DFT results

* FePt5 in P-62m: r²SCAN unscreened plasma energy of free electrons 5.05 eV, least unscreened plasma energy over polarisations 4.94 eV, plasmonic quality −ε1/ε2 at 633 nm 0.58, sunlight absorbed by an opaque piece 29 %, daylight through a 10 nm film 18 %, width of hyperbolic range 0.00 eV
* TiCoRuSi in F-43m: r²SCAN unscreened plasma energy of free electrons 3.01 eV, lowest plasmon 19.66 eV, sunlight absorbed by an opaque piece 53 %, daylight through a 10 nm film 25 %, mean interband ε2 from 800 to 2500 nm 13
* Ca3Ga2Ge4 in C2/m: r²SCAN unscreened plasma energy of free electrons 1.55 eV, least unscreened plasma energy over polarisations 0.69 eV, lowest plasmon 14.08 eV, sunlight absorbed by an opaque piece 50 %, daylight through a 10 nm film 19 %, width of hyperbolic range 0.00 eV
* LiPd2Pb in Fm-3m: r²SCAN unscreened plasma energy of free electrons 6.91 eV, lowest plasmon 6.97 eV, plasmonic quality −ε1/ε2 at 633 nm 1.2, sunlight absorbed by an opaque piece 30 %, daylight through a 10 nm film 54 %, mean interband ε2 from 800 to 2500 nm 18